Calculated properties

LC-ωPBE-D3(BJ)/SMD//B3LYP-D4 gives the aqueous oxidation of the Si-Si bond of SiH2(OH)-Si(OH)3 (a cluster model of silicon) by peracetic acid (3 further explicit waters, etchant at 1 mol/L, multistep oxidation) (remark: this method missed its lab check) a Gibbs energy of the reactant complex relative to the separated reactants (25 °C) of 11.3 kJ/mol, a Gibbs energy of the first transition state relative to the separated reactants (Si-O forms, 25 °C) of 77.4 kJ/mol, a Gibbs energy of the intermediate relative to the separated reactants (with the bond whole, 25 °C) of 70.3 kJ/mol, a Gibbs energy of the second transition state relative to the separated reactants (Si-O forms, Si-Si breaks and O-O breaks, 25 °C) of 77.8 kJ/mol and a Gibbs energy of the product complex relative to the separated reactants (25 °C) of -567.7 kJ/mol.
r²SCAN-D4/SMD//B3LYP-D4 predicts that HF-promoted aqueous Si–Br hydrolysis in Si(SiH3)3–Br (a model cluster for Si after halogen etching) (3 extra explicit H2O, [etchant] = 1 M, associative pathway) (remark: this method missed its lab check) has a Gibbs energy of the reactant complex relative to the separated reactants (25 °C) of 31.3 kJ/mol, a Gibbs energy of the intermediate relative to the separated reactants (adduct, 25 °C) of 29.8 kJ/mol and a Gibbs energy of the product complex relative to the separated reactants (25 °C) of 5.1 kJ/mol.
ωB97M-V/SMD//B3LYP-D4 gives the aqueous cleavage of the Si-N bond of Si(NH2)3-NH2 (a cluster model of silicon nitride) by HF2⁻ with NH4⁺ (3 further explicit waters, etchant at 1 mol/L, its parts already together, associative path) (remark: this method missed its lab check) a Gibbs energy of the reactant complex relative to the separated reactants (25 °C) of 9.9 kJ/mol, a Gibbs energy of the first transition state relative to the separated reactants (Si-F forms, 25 °C) of 26.2 kJ/mol, a Gibbs energy of the first intermediate relative to the separated reactants (adduct, 25 °C) of -27.2 kJ/mol, a Gibbs energy of the second transition state relative to the separated reactants (H transfer, 25 °C) of -13.4 kJ/mol, a Gibbs energy of the second intermediate relative to the separated reactants (adduct, 25 °C) of -35.7 kJ/mol and a Gibbs energy of the third transition state relative to the separated reactants (Si-N breaks, 25 °C) of -13.1 kJ/mol.
ωB97M-V/C-PCM//B3LYP-D4 gives the aqueous cleavage of the Zr-N bond of Zr(OH)3-NH2 (a cluster model of the oxidised surface of a nitride of Zr) by F⁻ (3 further explicit waters, etchant at 1 mol/L, a path on which the metal first binds the new group) (remark: this method missed its lab check; includes the metal's uptake of water; the metal may hold too few waters) a Gibbs energy of the reactant complex relative to the separated reactants (25 °C) of -118.7 kJ/mol, a Gibbs energy of the first transition state relative to the separated reactants (Zr-F forms, 25 °C) of -70.3 kJ/mol, a Gibbs energy of the intermediate relative to the separated reactants (with the bond whole and a new group other than water on the metal, 25 °C) of -154.7 kJ/mol, a Gibbs energy of the second transition state relative to the separated reactants (Zr-N breaks, 25 °C) of -107.9 kJ/mol and a Gibbs energy of the product complex relative to the separated reactants (25 °C) of -141.5 kJ/mol.
PBE0-D3(BJ)/SMD//B3LYP-D4 gives the aqueous cleavage of the In-O bond of In(OH)2(H2O)-OSn(OH)3 (a cluster model of an oxide of In, Ga, Zn or Sn, such as IGZO or ITO) by HF2⁻ (3 added explicit waters, c(etchant) = 1 mol/L, via initial addition of the new group to the metal) (remark: this method missed its lab check; includes the metal's uptake of water; the metal may hold too few waters; forms with a further bridge, which can be much lower, were left out) a Gibbs energy of the reactant complex relative to the separated reactants (25 °C) of -58.2 kJ/mol, a Gibbs energy of the first transition state relative to the separated reactants (In-F forms, 25 °C) of -34.0 kJ/mol, a Gibbs energy of the first intermediate relative to the separated reactants (with the bond whole and a new group other than water on the metal, 25 °C) of -87.9 kJ/mol, a Gibbs energy of the second transition state relative to the separated reactants (In-F forms, 25 °C) of -59.4 kJ/mol, a Gibbs energy of the second intermediate relative to the separated reactants (with the bond whole and a new group other than water on the metal, 25 °C) of -86.8 kJ/mol and a Gibbs energy of the product complex relative to the separated reactants (25 °C) of -65.1 kJ/mol.
DLPNO-CCSD(T)/CBS//B3LYP-D4 plus ωB97M-V/SMD solvation gives the aqueous cleavage of the Si-Si bond of SiH(OH)-SiH2 in the ring SiH(OH)(SiH2)3 (a cluster model of amorphous silicon) by HF (3 further explicit waters, etchant at 1 mol/L, associative path) (remark: this method missed its lab check) a Gibbs energy of the reactant complex relative to the separated reactants (25 °C) of 23.6 kJ/mol, a Gibbs energy of the first transition state relative to the separated reactants (Si-F forms and H transfer, 25 °C) of 64.3 kJ/mol, a Gibbs energy of the first intermediate relative to the separated reactants (adduct, 25 °C) of 46.2 kJ/mol, a Gibbs energy of the second transition state relative to the separated reactants (Si-Si breaks, 25 °C) of 59.4 kJ/mol, a Gibbs energy of the second intermediate relative to the separated reactants (with the bond broken and a new group on the center, 25 °C) of 23.8 kJ/mol and a Gibbs energy of the product complex relative to the separated reactants (25 °C) of -133.3 kJ/mol.
LC-ωPBE-D3(BJ)/SMD//B3LYP-D4 gives H2SO4-induced splitting of Ti(OH)3-OTi(OH)3 (TiO2 model cluster) at its Ti–O bond under aqueous conditions (with 3 extra waters treated explicitly, 1 mol L⁻¹ preassembled etchant, metal first coordinates the incoming group) (remark: this method missed its lab check; includes the metal's uptake of water; the metal may hold too few waters; forms with a further bridge, which can be much lower, were left out) a Gibbs energy of the reactant complex relative to the separated reactants (25 °C) of -16.9 kJ/mol, a Gibbs energy of the first transition state relative to the separated reactants (Ti-O forms, 25 °C) of 22.0 kJ/mol, a Gibbs energy of the intermediate relative to the separated reactants (with the bond whole and a new group other than water on the metal, 25 °C) of -33.3 kJ/mol and a Gibbs energy of the product complex relative to the separated reactants (25 °C) of -19.5 kJ/mol.
PBE0-D3(BJ)/SMD//B3LYP-D4 gives the aqueous cleavage of the Sn-O bond of Sn(OH)3-OSn(OH)2CH3 (a cluster model of a tin-oxo resist) by HCl (3 further explicit waters, etchant at 1 mol/L, its parts already together, a path on which the metal first binds the new group) (remark: this method missed its lab check; includes the metal's uptake of water; the metal may hold too few waters; forms with a further bridge, which can be much lower, were left out) a Gibbs energy of the reactant complex relative to the separated reactants (25 °C) of -45.3 kJ/mol, a Gibbs energy of the first transition state relative to the separated reactants (Sn-Cl forms, 25 °C) of -26.1 kJ/mol, a Gibbs energy of the intermediate relative to the separated reactants (with the bond whole and a new group other than water on the metal, 25 °C) of -74.9 kJ/mol, a Gibbs energy of the second transition state relative to the separated reactants (Sn-O breaks, 25 °C) of -48.4 kJ/mol and a Gibbs energy of the product complex relative to the separated reactants (25 °C) of -66.5 kJ/mol.